{"formula": "a-SiO₂ slab with 4.1 surface OH per nm²", "case": "bis(2,4-dimethylpentadienyl)ruthenium adsorbed on a full inhibitor layer of bis(dimethylamino)dimethylsilane (bound by SiMe2(NMe2)2 + H* → SiC4H12N* + C2H7N; 2.1 per nm²), 1.45 nm² supercell, gas pressure 10 Pa", "xc": "transition-state theory on ωB97M-V//r2SCAN+rVV10", "remark": "not checked against measurements; one patch of a glass that a learned potential made; the slab has a lower form; with estimated vibrations", "log10(equilibrium coverage) of the molecularly adsorbed species at 250 °C, as a fraction of sites and with reactions neglected": -6.4}
{"formula": "amorphous In-Ga-Zn-O (In:Ga:Zn = 5:1:3)", "case": "In atom (bonded to 6 O at 2.07 to 2.54 Å), sample 4, generated by quenching, no defect introduced", "xc": "LAK on r2SCAN geometries", "remark": "such values missed their lab check, which had only other elements; a learned potential made the glass; the sign means little, as η is near 1", "QCC C_Q for In-115 [MHz]": 211}
{"formula": "Ti2AlC", "sg": "P63/mmc", "case": "interstitial H, under 1 bar of H2, if no compound forms", "xc": "r2SCAN+rVV10 on rescaled r2SCAN geometries", "remark": "not checked against measurements; beyond the dilute limit, so only a formal value", "common logarithm of the equilibrium H-to-host atom ratio in solid solution at 100 °C": 0.3, "common logarithm of the equilibrium H-to-host atom ratio in solid solution at 400 °C": -1.4}
{"formula": "P at the Cu(111)/TaN(0001) coincidence interface with N-terminated WC-type TaN", "case": "Cu-site substitutional solute 2.9 Å off the interface plane, 1 solute per 0.66 nm², 4:3 surface-cell ratio, 30° in-plane rotation, TaN under -0.6% and -0.6% strain", "xc": "r2SCAN", "remark": "not checked against measurements; an idealized interface, with no sites tried inside the TaN", "E_seg relative to a substitutional site in bulk Cu (negative if bound) [eV]": 0.03}
{"formula": "isolated GaN(112̄0) slab of 3 cation planes built from the P6_3mc wurtzite phase", "case": "adsorbate-free", "xc": "r2SCAN+rVV10", "remark": "not checked against measurements", "surface energy γ (mean of both faces) [J m-2]": 2.26, "energy difference ΔE relative to the bulk P63mc wurtzite polymorph [meV per cation]": 1345.8, "absolute electrostatic potential energy difference between the vacuum regions on either side of the slab [eV]": 0.00}
{"formula": "SiC", "sg": "F4̄3m", "case": "C knock-on, primary knock-on atom with 4 bonds to Si, initial kinetic energy 27.1 eV, directed along [0.75 0.4 1], 54° from head-on with a bonded neighbor, aimed 1.0 Å wide of the C atom 2.9 Å ahead, one 184-atom simulation at 0 K", "xc": "r2SCAN molecular dynamics", "distance between the recoiling atom and its original site 270.61 fs into the recoil [angstrom]": 5.63}
{"formula": "gaseous SiMe(OEt)", "case": "name: ethoxo(methyl)silicon", "xc": "CCSD(T)//ωB97X-D3(BJ)", "remark": "not checked against measurements; more diffuse functions might bind the anion more; the ion is at best metastable", "adiabatic electron affinity [eV]": 0.09, "vertical electron detachment energy of the anion [eV]": 0.22}
{"formula": "oxygen vacancy (V_O) close to the interface between amorphous HfO₂ and amorphous In₂O₃", "case": "2.4 Å into the amorphous In2O3 from interface 1, total charge +2, reaction: H in the O vacancy + H on a nearby anion → the vacancy + H2", "xc": "r2SCAN + transition-state theory with a kT/h prefactor", "remark": "one path at one site in one model; may include a change elsewhere in the stack; the reactants have a lower arrangement; not checked against measurements", "log₁₀ of the forward reaction rate (s⁻¹) including zero-point energy at 125 °C": -0.9, "log₁₀ of the forward reaction rate (s⁻¹) including zero-point energy at 400 °C": 5.0}
{"formula": "the gas-phase abstraction SiH2Cl2 + CH3 → SiH2Cl + CH3Cl", "xc": "transition-state theory with Eckart tunneling on ωB97M-V//ωB97X-D3(BJ)", "log10(k_∞/k_coll) at 100 °C": -22.4, "log10(k_∞/k_coll) at 200 °C": -18.3, "log10(k_∞/k_coll) at 300 °C": -15.5, "log10(k_∞/k_coll) at 400 °C": -13.6}
{"formula": "CH3CNHCH2 adsorbed on Ir(111)", "xc": "rev-vdW-DF2", "shortest adsorbate-to-substrate C–Ir bond distance [angstrom]": 1.98, "longest C–N bond in the adsorbed species [angstrom]": 1.46, "r(C–C) within the adsorbate [angstrom]": 1.50}
{"formula": "monoclinic HfO2", "sg": "P21/c", "case": "Co on Hf's site, net spin 2 μB at charge +1 and 3 μB at charge 0, in a metastable form at charge 0", "xc": "HISS", "remark": "the same atoms are lower as another defect; the spin is unsure; a lower electronic state was found; such values missed their lab check", "Franck–Condon energy E_FC in final charge state +1, from the ground-state geometry of initial charge state 0 [eV]": 1.13, "Huang–Rhys factor for lattice relaxation after the charge-state change 0 → +1, evaluated in charge state +1": 23, "effective vibrational quantum ħΩ at charge +1 along the generalized coordinate Q between charge states +1 and 0 [meV]": 43, "Franck–Condon energy E_FC in final charge state 0, from the ground-state geometry of initial charge state +1 [eV]": 1.31, "Huang–Rhys factor for lattice relaxation after the charge-state change +1 → 0, evaluated in charge state 0": 29, "effective vibrational quantum ħΩ at charge 0 along the generalized coordinate Q between charge states +1 and 0 [meV]": 40}
{"formula": "HfI⁺ + I dissociation pathway of isolated HfI₂⁺", "xc": "ωB97M-V//ωB97X-D3(BJ)", "remark": "not checked against measurements; includes a large, rough spin-orbit shift; spin-contaminated", "ΔE of dissociation at 0 K [eV]": 3.14}